Computed values

crystal & space group & system & theory & remark & energy relative to the R3m structure [meV/atom] \\
\hline
6H-silicon carbide & - & P63mc symmetry prior to optimization & SCAN & doubtful: it includes the strain energy of another functional's geometry & -1.73 \\
4H-ZnS & P63mc & started as P63mc & DFT-PBE & doubtful: it includes the strain energy of another functional's geometry & -0.58 \\